Computed values

r2SCAN meta-GGA predicts that HfZr5N6 (P-62m) has a density of 7.562 g/cm³, a mean distance to the nearest neighbour of 2.201 Å, a lattice constant a of 5.464 Å, a lattice constant c of 6.103 Å, a mean distance from Zr to its 3 nearest neighbours of 2.246 Å and a mean distance from Hf to its 3 nearest neighbours of 2.138 Å.
r2SCAN meta-GGA gives Rh2CoRu5Ni4 (Cm) a density of 11.10 g/cm³, a mean distance to the nearest neighbour of 2.550 Å, a lattice constant a of 5.279 Å, a lattice constant b of 8.409 Å, a lattice constant c of 6.899 Å and a β of the conventional cell of 101.0 °.
r2SCAN meta-GGA gives Ta₂IrNi₈ (C2/m) a density of 12.86 g/cm³, a mean distance to the nearest neighbour of 2.495 Å and a mean distance from Ir to its 12 nearest neighbours of 2.604 Å.
DFT (PBEsol) predicts that NbCo₃NiAg (R3m) has a density of 9.920 g/cm³, a mean distance to the nearest neighbour of 2.470 Å, a lattice constant a of 4.667 Å, a lattice constant c of 11.61 Å, a mean distance from Co to its 6 nearest neighbours of 2.342 Å and a mean distance from Ni to its 6 nearest neighbours of 2.358 Å.
r2SCAN+D3(BJ) predicts that Hf₃TiS₂Se₄Te₂ (Cm) has a density of 6.638 g/cm³, a mean distance to the nearest neighbour of 2.585 Å, a lattice constant a of 12.78 Å, a lattice constant b of 7.414 Å, a lattice constant c of 9.010 Å and a β of the conventional cell of 134.4 °.
r2SCAN+D3(BJ) gives SrCaSCl₂ (P2/m) a density of 2.784 g/cm³, a mean distance to the nearest neighbour of 2.793 Å, a lattice constant a of 7.257 Å, a lattice constant b of 4.170 Å, a lattice constant c of 9.441 Å and a β of the conventional cell of 105.7 °.
r2SCAN meta-GGA gives Ti₁₂AlCd₃P₂ (P6̄) a density of 5.409 g/cm³, a mean distance to the nearest neighbour of 2.630 Å, a lattice constant a of 7.330 Å, a lattice constant c of 6.601 Å, a mean distance from Cd to its 11 nearest neighbours of 2.927 Å and a mean distance from Al to its 11 nearest neighbours of 2.871 Å.
rev-vdW-DF2 gives BaBiSbO₄ (C2/m) a density of 6.221 g/cm³, a mean distance to the nearest neighbour of 2.123 Å, a lattice constant a of 19.64 Å, a lattice constant b of 4.357 Å, a lattice constant c of 6.705 Å and a β of the conventional cell of 97.97 °.
DFT (PBEsol) gives ordered K₂.₅Na₀.₅P (P3m1) a density of 1.777 g/cm³, a mean distance to the nearest neighbour of 3.144 Å, a lattice constant a of 5.594 Å, a lattice constant c of 9.670 Å, a mean distance from Na to its 9 nearest neighbours of 3.480 Å and a mean distance from K to its 9 nearest neighbours of 3.522 Å.
DFT (PBEsol) predicts that K₂PtI₂Br₂ (Cmmm) has a density of 4.514 g/cm³, a mean distance to the nearest neighbour of 2.748 Å, a lattice constant a of 9.826 Å, a lattice constant b of 11.43 Å, a lattice constant c of 4.502 Å and a mean distance from Br to its nearest neighbour of 2.437 Å.
r2SCAN meta-GGA gives Sr2Pd4InGa (C2/c) a density of 7.119 g/cm³, a mean distance to the nearest neighbour of 2.723 Å, a lattice constant a of 8.928 Å, a lattice constant b of 11.74 Å, a lattice constant c of 8.288 Å and a β of the conventional cell of 122.5 °.
DFT (PBEsol) predicts that ZrNbFe₄ (F4̄3m) has a density of 8.573 g/cm³, a mean distance to the nearest neighbour of 2.543 Å, a lattice constant a of 6.809 Å and a mean distance from Fe to its 6 nearest neighbours of 2.407 Å.
rev-vdW-DF2 gives SnSiO₃ (Cmcm) a density of 5.646 g/cm³, a mean distance to the nearest neighbour of 1.914 Å, a lattice constant a of 2.777 Å, a lattice constant b of 11.61 Å, a lattice constant c of 7.106 Å and a mean distance from Si to its 6 nearest neighbours of 1.829 Å.
r2SCAN meta-GGA predicts that InAl₃P₂Sb₂ (C2) has a density of 4.036 g/cm³, a mean distance to the nearest neighbour of 2.478 Å, a lattice constant a of 13.10 Å, a lattice constant b of 5.919 Å, a lattice constant c of 5.933 Å and a β of the conventional cell of 116.3 °.
HSE06 hybrid DFT predicts that BaCaY4O8 (F-43m) has a density of 4.710 g/cm³, a mean distance to the nearest neighbour of 2.295 Å, a lattice constant a of 9.769 Å, a mean distance from Ba to its 4 nearest neighbours of 2.467 Å and a mean distance from Ca to its 4 nearest neighbours of 2.335 Å.
r2SCAN meta-GGA gives Zr2SbO2 (Fmmm) a density of 7.060 g/cm³, a mean distance to the nearest neighbour of 2.375 Å and a mean distance from Sb to its 22 nearest neighbours of 3.421 Å.
HSE06 hybrid DFT predicts that LaScO2S (Cmcm) has a density of 4.781 g/cm³, a mean distance to the nearest neighbour of 2.319 Å, a lattice constant a of 5.381 Å, a lattice constant b of 12.04 Å, a lattice constant c of 5.314 Å and a mean distance from S to its 21 nearest neighbours of 3.508 Å.
HSE06 hybrid DFT gives MgHgZn2Te2Se2 (P1) a density of 5.625 g/cm³, a mean distance to the nearest neighbour of 2.568 Å, a lattice constant a of 6.120 Å, a lattice constant b of 6.128 Å, a lattice constant c of 7.408 Å and a mean distance from Te to its 4 nearest neighbours of 2.728 Å.
r2SCAN meta-GGA gives Hf₂WAl₂Ga (C2/m) a density of 10.66 g/cm³, a mean distance to the nearest neighbour of 2.768 Å, a lattice constant a of 9.042 Å, a lattice constant b of 5.253 Å, a lattice constant c of 5.297 Å and a β of the conventional cell of 124.7 °.
r2SCAN meta-GGA predicts that In₃GaBP₂As₃ (C2) has a density of 5.176 g/cm³, a mean distance to the nearest neighbour of 2.369 Å, a lattice constant a of 5.610 Å, a lattice constant b of 28.69 Å, a lattice constant c of 5.674 Å and a β of the conventional cell of 90.26 °.
r2SCAN meta-GGA predicts that Nb₃VO₁₀ (P1) has a density of 5.001 g/cm³, a mean distance to the nearest neighbour of 1.816 Å, a lattice constant a of 4.833 Å, a lattice constant b of 5.517 Å, a lattice constant c of 6.726 Å and a mean distance from Nb to its 6 nearest neighbours of 2.014 Å.
DFT (PBEsol) gives Li₂Sn₃PbCl₁₀ (P1) a density of 3.573 g/cm³, a mean distance to the nearest neighbour of 2.566 Å, a lattice constant a of 6.549 Å, a lattice constant b of 7.838 Å, a lattice constant c of 9.687 Å and a mean distance from Sn to its 6 nearest neighbours of 2.829 Å.
r2SCAN meta-GGA predicts that Zr₂Ti₂PdAu (I4̄m2) has a density of 8.638 g/cm³, a mean distance to the nearest neighbour of 2.857 Å, a lattice constant a of 4.517 Å, a lattice constant c of 21.91 Å, a mean distance from Zr to its 13 nearest neighbours of 3.054 Å and a mean distance from Ti to its 13 nearest neighbours of 3.049 Å.
r2SCAN meta-GGA predicts that Ba2Mg2Ag2AlGa (Pm) has a density of 4.557 g/cm³, a mean distance to the nearest neighbour of 2.900 Å, a mean distance from Ga to its 6 nearest neighbours of 2.858 Å and a mean distance from Al to its 6 nearest neighbours of 2.830 Å.